First-principles data

With transition-state theory on rev-vdW-DF2//r2SCAN+rVV10, we obtain for Si2H6 adsorbed on amorphous HfO2 surface bearing 6.7 OH groups per nm² (surface cell area 1.19 nm²) (remark: not checked against measurements; one patch of a glass that a learned potential made) an Arrhenius parameter E_a of molecular desorption at 250 °C of 0.39 eV, a decadic logarithm of the molecular desorption rate constant in s⁻¹ at 150 °C of 10.5, a decadic logarithm of the molecular desorption rate constant in s⁻¹ at 250 °C of 11.4, a decadic logarithm of the molecular desorption rate constant in s⁻¹ at 350 °C of 12.0 and a decadic logarithm of the molecular desorption rate constant in s⁻¹ at 450 °C of 12.4.
Calculations on tetrakis(dimethylamido)hafnium adsorbed on a full inhibitor layer of isopropanol (bound by iPrOH → C3H7O* + ½ H2; 3.4 per nm²), less one molecule per cell, on clean Cu(111) (surface cell area 1.48 nm²) with transition-state theory on optB88-vdW//r2SCAN+rVV10 (remark: not checked against measurements; with estimated vibrations) yield an Arrhenius parameter E_a of molecular desorption at 250 °C of 1.02 eV, a decadic logarithm of the molecular desorption rate constant in s⁻¹ at 150 °C of 6.9, a decadic logarithm of the molecular desorption rate constant in s⁻¹ at 250 °C of 9.3 and a decadic logarithm of the molecular desorption rate constant in s⁻¹ at 350 °C of 10.8.
Calculations on hydridodimethylaluminium adsorbed on clean Ru(0001) (surface cell area 1.01 nm²) with transition-state theory on rev-vdW-DF2//r2SCAN+rVV10 (remark: this method missed its lab check on desorption) yield an Arrhenius parameter E_a of molecular desorption at 250 °C of 2.44 eV, a decadic logarithm of the molecular desorption rate constant in s⁻¹ at 150 °C of -10.3, a decadic logarithm of the molecular desorption rate constant in s⁻¹ at 250 °C of -4.7, a decadic logarithm of the molecular desorption rate constant in s⁻¹ at 350 °C of -1.0 and a decadic logarithm of the molecular desorption rate constant in s⁻¹ at 450 °C of 1.7.
With transition-state theory on r2SCAN+rVV10, we obtain for Mo(CO)6 adsorbed on a full inhibitor layer of hexafluoroacetylacetone (enol) (bound by Hhfac → C5HO2F6* + ½ H2; 2.8 per nm²), less one molecule per cell, on bare (100) face of TiN (surface cell area 1.78 nm²) (remark: not checked against measurements; its electronic state is in doubt; with estimated vibrations) an Arrhenius parameter E_a of molecular desorption at 250 °C of 0.80 eV, a log10 of the pre-exponential for desorption of the adsorbed molecule without reaction, in s⁻¹, at 250 °C of 18.9, a decadic logarithm of the molecular desorption rate constant in s⁻¹ at 150 °C of 9.3, a decadic logarithm of the molecular desorption rate constant in s⁻¹ at 250 °C of 11.2 and a decadic logarithm of the molecular desorption rate constant in s⁻¹ at 350 °C of 12.4.
With transition-state theory on r2SCAN+rVV10, we obtain for MoO2Cl2 adsorbed on a full inhibitor layer of acetic acid (bound by AcOH → C2H3O2* + ½ H2; 7.2 per nm²) on clean Pt(111) (surface cell area 1.67 nm²) (remark: not checked against measurements; with estimated vibrations) an Arrhenius parameter E_a of molecular desorption at 400 °C of 0.47 eV, a log10 of the pre-exponential for desorption of the adsorbed molecule without reaction, in s⁻¹, at 400 °C of 16.4, a decadic logarithm of the molecular desorption rate constant in s⁻¹ at 250 °C of 11.9 and a decadic logarithm of the molecular desorption rate constant in s⁻¹ at 400 °C of 12.9.
With transition-state theory on HSE06-D3(BJ)//r2SCAN+rVV10, we obtain for tetrakis(dimethylamido)hafnium adsorbed on a full inhibitor layer of phenol (bound by phenol → C6H5O* + H*; 1.7 per nm²) on amorphous Si3N4 with 4.3 NH2 and 4.3 NH per nm² (1.16 nm² cell) (remark: not checked against measurements; one patch of a glass that a learned potential made; the slab has a lower form; with estimated vibrations) an Arrhenius parameter E_a of molecular desorption at 250 °C of 1.13 eV, a decadic logarithm of the molecular desorption rate constant in s⁻¹ at 150 °C of 5.6, a decadic logarithm of the molecular desorption rate constant in s⁻¹ at 250 °C of 8.2 and a decadic logarithm of the molecular desorption rate constant in s⁻¹ at 350 °C of 9.9.
Calculations on MoOCl4 adsorbed on NH2-functionalized α-cristobalite SiO2(101) (4.9 groups nm⁻²) (surface cell area 1.63 nm²) with transition-state theory on optB88-vdW//r2SCAN+rVV10 (remark: not checked against measurements; the slab has a lower form; the surface is metastable, as it has a lower form) yield an Arrhenius parameter E_a of molecular desorption at 250 °C of 1.20 eV, a decadic logarithm of the molecular desorption rate constant in s⁻¹ at 150 °C of 3.3, a decadic logarithm of the molecular desorption rate constant in s⁻¹ at 250 °C of 6.0, a decadic logarithm of the molecular desorption rate constant in s⁻¹ at 350 °C of 7.9 and a decadic logarithm of the molecular desorption rate constant in s⁻¹ at 450 °C of 9.2.
Calculations on HfCl4 adsorbed on a full inhibitor layer of (dimethylamino)trimethylsilane (bound by SiMe3(NMe2) + H* → SiC3H9* + C2H7N; 2.8 per nm²), less one molecule per cell, on hydroxylated wurtzite ZnO(0001), with 5.6 bridging OH per nm² (1.44 nm² cell) with transition-state theory on rev-vdW-DF2//r2SCAN+rVV10 (remark: not checked against measurements; the polar slab has an unscreened field; with estimated vibrations) yield an Arrhenius parameter E_a of molecular desorption at 250 °C of 3.12 eV, a decadic logarithm of the molecular desorption rate constant in s⁻¹ at 150 °C of -19.2, a decadic logarithm of the molecular desorption rate constant in s⁻¹ at 250 °C of -12.1 and a decadic logarithm of the molecular desorption rate constant in s⁻¹ at 350 °C of -7.3.
Calculations on bis(cyclopentadienyl)ruthenium adsorbed on Si(110):H with one Si–H bond per top-layer atom (surface cell area 1.25 nm²) with transition-state theory on optB88-vdW//r2SCAN+rVV10 (remark: not checked against measurements) yield an Arrhenius parameter E_a of molecular desorption at 250 °C of 0.44 eV, a decadic logarithm of the molecular desorption rate constant in s⁻¹ at 150 °C of 10.8, a decadic logarithm of the molecular desorption rate constant in s⁻¹ at 250 °C of 11.8, a decadic logarithm of the molecular desorption rate constant in s⁻¹ at 350 °C of 12.5 and a decadic logarithm of the molecular desorption rate constant in s⁻¹ at 450 °C of 12.9.
Calculations on HfCl4 adsorbed on a full inhibitor layer of (3-aminopropyl)triethoxysilane (bound by APTES → SiC7H18NO2* + C2H5O*; 1.3 per nm²) on clean W(110) (surface cell area 1.48 nm²) with transition-state theory on optB88-vdW//r2SCAN+rVV10 (remark: not checked against measurements; the adsorbed precursor has a lower state, perhaps behind a barrier; the reference layer relaxed to a lower form; with estimated vibrations) yield an Arrhenius parameter E_a of molecular desorption at 250 °C of 0.53 eV, a decadic logarithm of the molecular desorption rate constant in s⁻¹ at 150 °C of 10.2, a decadic logarithm of the molecular desorption rate constant in s⁻¹ at 250 °C of 11.4 and a decadic logarithm of the molecular desorption rate constant in s⁻¹ at 350 °C of 12.2.
Calculations on tetrakis(tert-butoxo)hafnium adsorbed on amorphous Al2O3 with 7.2 F per nm² (2.22 nm² cell) with transition-state theory on optB88-vdW//r2SCAN+rVV10 (remark: not checked against measurements; includes a rearrangement of the surface; one patch of a glass that a learned potential made; the slab has a lower form) yield an Arrhenius parameter E_a of molecular desorption at 250 °C of 2.68 eV, a decadic logarithm of the molecular desorption rate constant in s⁻¹ at 150 °C of -8.3, a decadic logarithm of the molecular desorption rate constant in s⁻¹ at 250 °C of -2.2, a decadic logarithm of the molecular desorption rate constant in s⁻¹ at 350 °C of 2.0 and a decadic logarithm of the molecular desorption rate constant in s⁻¹ at 450 °C of 4.9.
With transition-state theory on r2SCAN+rVV10, we obtain for tricarbonyl(trimethylenemethane)ruthenium adsorbed on a full inhibitor layer of aniline (bound by aniline + OH* → C6H6N* + H2O; 3.3 per nm²), less one molecule per cell, on hydroxylated hexagonal La2O3(0001), with 10.0 OH per nm² (1.20 nm² cell) (remark: not checked against measurements; the slab has a lower form; the surface has many forms, and lower ones may exist; with estimated vibrations) an Arrhenius parameter E_a of molecular desorption at 250 °C of 0.69 eV, a log10 of the pre-exponential for desorption of the adsorbed molecule without reaction, in s⁻¹, at 250 °C of 17.6, a decadic logarithm of the molecular desorption rate constant in s⁻¹ at 150 °C of 9.3, a decadic logarithm of the molecular desorption rate constant in s⁻¹ at 250 °C of 10.9 and a decadic logarithm of the molecular desorption rate constant in s⁻¹ at 350 °C of 11.9.
With transition-state theory on r2SCAN+rVV10, we obtain for bis(ethylcyclopentadienyl)ruthenium adsorbed on a full inhibitor layer of (dimethylamino)trimethylsilane (bound by SiMe3(NMe2) → SiC5H14N* + ½ H2; 1.9 per nm²) on clean Ir(111) (surface cell area 1.59 nm²) (remark: not checked against measurements; with estimated vibrations) an Arrhenius parameter E_a of molecular desorption at 250 °C of 0.78 eV, a log10 of the pre-exponential for desorption of the adsorbed molecule without reaction, in s⁻¹, at 250 °C of 18.2, a decadic logarithm of the molecular desorption rate constant in s⁻¹ at 150 °C of 8.9, a decadic logarithm of the molecular desorption rate constant in s⁻¹ at 250 °C of 10.7 and a decadic logarithm of the molecular desorption rate constant in s⁻¹ at 350 °C of 11.9.
With transition-state theory on r2SCAN+rVV10, we obtain for bis(ethylcyclopentadienyl)ruthenium adsorbed on hydroxylated rutile SnO2(110), with 4.7 terminal OH and 4.7 bridging OH per nm² (surface cell area 1.29 nm²) (remark: not checked against measurements; an electron probably moves on adsorption; sensitive to the slab's thickness) an Arrhenius parameter E_a of molecular desorption at 250 °C of 0.79 eV, a log10 of the pre-exponential for desorption of the adsorbed molecule without reaction, in s⁻¹, at 250 °C of 17.4, a decadic logarithm of the molecular desorption rate constant in s⁻¹ at 150 °C of 7.9, a decadic logarithm of the molecular desorption rate constant in s⁻¹ at 250 °C of 9.7, a decadic logarithm of the molecular desorption rate constant in s⁻¹ at 350 °C of 10.9 and a decadic logarithm of the molecular desorption rate constant in s⁻¹ at 450 °C of 11.8.
Calculations on pentakis(dimethylamido)tantalum adsorbed on a full inhibitor layer of bis(dimethylamino)dimethylsilane (bound by SiMe2(NMe2)2 → SiC4H12N* + C2H6N*; 1.3 per nm²), less one molecule per cell, on clean c-TaN(100), distorted (surface cell area 1.54 nm²) with transition-state theory on rev-vdW-DF2//r2SCAN+rVV10 (remark: not checked against measurements; its electronic state is in doubt; the ideal slab's distortion is peculiar to this cell; with estimated vibrations) yield an Arrhenius parameter E_a of molecular desorption at 250 °C of 1.37 eV, a decadic logarithm of the molecular desorption rate constant in s⁻¹ at 150 °C of 6.1, a decadic logarithm of the molecular desorption rate constant in s⁻¹ at 250 °C of 9.3 and a decadic logarithm of the molecular desorption rate constant in s⁻¹ at 350 °C of 11.4.
With transition-state theory on r2SCAN+rVV10, we obtain for HfCl4 adsorbed on a full inhibitor layer of pyridine (bound by pyridine → C5H4N* + H*; 2.0 per nm²) on a-MoO3 surface (4.1 OH nm⁻²) representing the native oxide of molybdenum (surface cell area 1.46 nm²) (remark: not checked against measurements; its electronic state is in doubt; one patch of a glass that a learned potential made; with estimated vibrations) an Arrhenius parameter E_a of molecular desorption at 250 °C of 2.01 eV, a log10 of the pre-exponential for desorption of the adsorbed molecule without reaction, in s⁻¹, at 250 °C of 17.8, a decadic logarithm of the molecular desorption rate constant in s⁻¹ at 150 °C of -6.2, a decadic logarithm of the molecular desorption rate constant in s⁻¹ at 250 °C of -1.6 and a decadic logarithm of the molecular desorption rate constant in s⁻¹ at 350 °C of 1.5.